| formula | space group | case | method | energy of formation [eV/atom] |
|---|---|---|---|---|
| monoclinic ordered In0.5Ga0.5Se | Cm, monoclinic | - | PBE+D3(BJ) | -0.50 |
| TiPtS3Te | - | sheet | PET-MAD-S 1.6 (machine-learned potential) | -0.84 |